Computed values

When the Rh/Ge(110) interface with an interlayer of 1 atomic layers of ZnS is calculated with DFT (PBEsol), the ideal work of separation is 1.58 J/m². When Zr3Si5/Si (Sc first, Ga fraction 1/3 in plane 1, doping 3 × 10²⁰ cm⁻³) is calculated with DFT (PBEsol), the ideal work of separation is 2.80 J/m². We ran DFT (PBE) on TiN on 2.4 nm HfO2 and 0.7 nm SiO2, cap plane with 1 Al and 2 Zr, oxygen plane with 3 vacant, contact plane with 4 vacant, second plane with 2 O and found that its ideal work of separation is 7.62 J/m². We ran DFT (PBE) on Lu3Si5/Si (doping 2 × 10²⁰ cm⁻³) and found that its ideal work of separation is 2.56 J/m². When Ni Σ5(310) with Nb is calculated with VASP (PBEsol), the ideal work of separation is 5.02 J/m², the average segregation energy is -1.33 eV per solute, the embrittling potency is -0.963 eV per solute and the segregation energy of the least favorably bound solute is -1.33 eV. When A-type NiSi2/Si (Pd first, 1/3 Al in plane 1, doping 2.5 × 10²⁰ cm⁻³) is calculated with DFT (PBEsol), the ideal work of separation is 2.29 J/m². When TiC gate on 2.1 nm HfO2 over a 0.7 nm SiO2 interlayer (3 O-plane and 4 contact-plane sites vacant, 3 N incorporated in the second plane) is calculated with DFT (PBE), the ideal work of separation is 9.35 J/m². We ran VASP (PBEsol) on Ni Σ5(310) with Hf and found that its ideal work of separation is 5.09 J/m², its average segregation energy is -1.79 eV per solute, its embrittling potency is -1.05 eV per solute and its segregation energy of the least favorably bound solute is -1.79 eV. When Pd-doped Ru Σ7(21-30) GB is calculated with DFT (PBE), the ideal work of separation is 4.52 J/m², the embrittling potency is 0.717 eV per solute, the segregation energy of the least favorably bound solute is -0.718 eV and the GB expansion δz is 0.802 Å. When the Ti/Si(110) interface with an interlayer of 3 atomic layers of ZnS is calculated with DFT (PBEsol), the ideal work of separation is 1.04 J/m². We ran DFT (PBE) on ZrN-gated HfO2/SiO2 (t_HfO2 = 2.3 nm, t_SiO2 = 0.7 nm, Al ×2 and Zr ×1 in cap plane, VO ×3 in O plane, vacancy ×4 in contact plane, O ×2 in 2nd plane) and found that its ideal work of separation is 6.01 J/m². We ran DFT (PBE) on MoC/2.3-nm HfO2/0.4-nm SiO2 with 1 cap-plane Sc, 3 oxygen-plane N and 2 contact-plane Re atoms and found that its ideal work of separation is 6.39 J/m². When the Ir Σ5(210) GB with both Hf and Zr is calculated with DFT (PBE), the ideal work of separation is 4.91 J/m², the average segregation energy is -1.24 eV per solute, the embrittling potency is -0.287 eV per solute and the segregation energy of the least favorably bound solute is -1.22 eV. We ran our DFT code (LDA) on Pt/Ru/BaZrO3 (BO2 termination, ε = −0.5%, Ca and Ti in the oxide surface region) and found that its ideal work of separation is 4.32 J/m². We ran our DFT code (PBE) on the Σ5(210) grain boundary in copper with segregated oxygen and found that its ideal work of separation is 1.94 J/m², its average segregation energy is -1.51 eV per solute and its segregation energy of the least favorably bound solute is -1.51 eV. When the type-B CoSi2/Si interface with 1/3 ML P in plane 1 and a doping concentration of 2.5 × 10²⁰ cm⁻³ is calculated with DFT (PBEsol), the ideal work of separation is 2.63 J/m².